Computed values

1. BaO2 in C2/m: r²SCAN mean Ba-site bond distance (CN = 8) 2.768 angstrom